Calculated properties

Calculations on the band of the Si-O stretch of OH bonded to In and Si (one mode per cell) at the reacting site after the step O-SiMe3* + InMe3 → O-InMe2* + SiMe4 (earlier: SiMe3(NMe2) binds at O-H and loses NMe2 as HNMe2) on α-cristobalite SiO2(101) surface with 4.9 single silanol groups per nm² (1.6 nm² per periodic cell) with DFT (PBEsol) (remark: not checked against measurements; another conformer than in r2SCAN+rVV10; the product may have lower forms) yield an infrared intensity (per cell, field normal to the surface) of 56 km/mol.